DFT results

We ran LAK on r2SCAN geometries on an O atom (bonded to 2 In and 2 Zn; 3.65 Å from the defect) at an O vacancy holding two H (charge 0; as two H on metals; the missing O was bonded to 3 In and 1 Ga; nearest metals Ga at 1.9 Å, In at 2.3 Å, In at 2.4 Å, In at 2.8 Å and In at 3.6 Å) in low-density a-InGaZnO4 (ρ = 5.53 g/cm³) (remark: such values missed their lab check; a learned potential made the glass; includes a lasting rearrangement of the glass) and found that its ¹⁷O NMR quadrupolar coupling parameter C_Q is -1.77 MHz.